At the r2SCAN meta-GGA level, DyCrO4 in I41/amd shows a μ_Cr (excl. 4f moments) of 0.77 μ_B.
At the r2SCAN meta-GGA level, tetragonal Li2DyZrF8 in I-4, #82 shows a μ_Zr (excl. 4f moments) of 0.49 μ_B.